Computed values

Cs2SeI4 in I4/mmm, +2.4% (001) biaxial strain, out-of-plane dimension fixed by r²SCAN => lowest optical phonon at the zone centre (negative if imaginary) 17.88 cm⁻¹, mean electronic relative permittivity 3.366, long-wavelength refractive index (mean over directions) 1.835
LiIrBi2O6 in R3, -3.6% (11-20) biaxial strain, out-of-plane dimension fixed by PET-OMat-S (machine-learned potential) => lowest optical phonon at the zone centre (negative if imaginary) 96.99 cm⁻¹